KNaAgCl3 in P21/m, monoclinic by r2SCAN+rVV10 -> average QTAIM atomic volume of K 20.9 Å^3, average QTAIM atomic volume of Na 9.1 Å^3, average QTAIM atomic volume of Ag 20.5 Å^3, average QTAIM atomic volume of Cl 32.8 Å^3
Y3SbSe in Pnma by r2SCAN+rVV10 -> average QTAIM atomic volume of Y 20.0 Å^3, average QTAIM atomic volume of Sb 42.6 Å^3, average QTAIM atomic volume of Se 30.5 Å^3
TaPd7Pt4 in P-1 by r2SCAN -> average QTAIM atomic volume of Ta 12.1 Å^3, average QTAIM atomic volume of Pd 14.7 Å^3, average QTAIM atomic volume of Pt 16.7 Å^3
KGdP4O12 in C2/c by r2SCAN -> average QTAIM atomic volume of K 20.7 Å^3, average QTAIM atomic volume of Gd 14.0 Å^3, average QTAIM atomic volume of P 2.9 Å^3, average QTAIM atomic volume of O 16.0 Å^3
Mg6HgPb2 in P-62m, hexagonal by r2SCAN -> average QTAIM atomic volume of Mg 8.4 Å^3, average QTAIM atomic volume of Hg 52.9 Å^3, average QTAIM atomic volume of Pb 53.1 Å^3
CePu3I8 in C2/m, monoclinic by r2SCAN+rVV10 -> average QTAIM atomic volume of Ce 24.6 Å^3, average QTAIM atomic volume of Pu 25.0 Å^3, average QTAIM atomic volume of I 48.3 Å^3
Rb6SnCl8 in R-3 by r2SCAN+rVV10 -> average QTAIM atomic volume of Rb 27.3 Å^3, average QTAIM atomic volume of Sn 21.9 Å^3, average QTAIM atomic volume of Cl 35.4 Å^3
ThIr2Ge2 in P4/nmm, tetragonal by r2SCAN -> average QTAIM atomic volume of Th 21.0 Å^3, average QTAIM atomic volume of Ir 21.3 Å^3, average QTAIM atomic volume of Ge 14.0 Å^3
Cs4Mg3F10 in Cmce, orthorhombic by r2SCAN -> average QTAIM atomic volume of Cs 33.6 Å^3, average QTAIM atomic volume of Mg 4.5 Å^3, average QTAIM atomic volume of F 15.5 Å^3
WNiRhPt in I-4m2, tetragonal by r2SCAN -> average QTAIM atomic volume of W 13.1 Å^3, average QTAIM atomic volume of Ni 10.6 Å^3, average QTAIM atomic volume of Rh 14.4 Å^3, average QTAIM atomic volume of Pt 16.7 Å^3
Y10OsAl3 in P63/mmc, hexagonal by r2SCAN -> average QTAIM atomic volume of Y 22.8 Å^3, average QTAIM atomic volume of Os 39.3 Å^3, average QTAIM atomic volume of Al 36.6 Å^3
cubic CsClO4 by r2SCAN -> average QTAIM atomic volume of Cs 36.5 Å^3, average QTAIM atomic volume of Cl 5.6 Å^3, average QTAIM atomic volume of O 17.4 Å^3
FeAl in P21/m, monoclinic by r2SCAN -> average QTAIM atomic volume of Fe 16.9 Å^3, average QTAIM atomic volume of Al 8.5 Å^3
YAgAs2 in I4/mmm, tetragonal by r2SCAN -> average QTAIM atomic volume of Y 15.3 Å^3, average QTAIM atomic volume of Ag 17.8 Å^3, average QTAIM atomic volume of As 24.6 Å^3
Zr2Rh3Al9 in C2/c by r2SCAN -> average QTAIM atomic volume of Zr 15.9 Å^3, average QTAIM atomic volume of Rh 33.7 Å^3, average QTAIM atomic volume of Al 9.6 Å^3
EuBe3O4 in P-62c by r2SCAN -> average QTAIM atomic volume of Eu 18.7 Å^3, average QTAIM atomic volume of Be 1.4 Å^3, average QTAIM atomic volume of O 14.4 Å^3